DFT results

Task: estimate the HSE06 result for a Ta3V2Mo3(010) slab (Immm, orthorhombic) (9.0 Å film).
Answer: E_vac − EF 4.88 eV

Task: estimate the PBEsol result for a neutral vacancy on the Rb sublattice in RbPd2F5 (Imma, orthorhombic) (32-atom cell, from the pure elements).
Answer: formation enthalpy 3.84 eV